Zn at the Σ5 (210)[001] symmetric tilt grain boundary in fcc Ir (1.21 solute atoms per nm²) was studied in DFT-PBEsol (remark: the same calculation in r2SCAN missed its lab check), where its min. E_seg, E(most stable segregation site) − E(most stable site in bulk Ir) equals -0.44 eV.